Crystal	Symmetry	Method	Remark	Formation energy [eV/atom]
orthorhombic Sc2Zn2Sn	Cmmm, no. 65	LDA	doubtful: it includes the strain energy of another functional's geometry	-0.51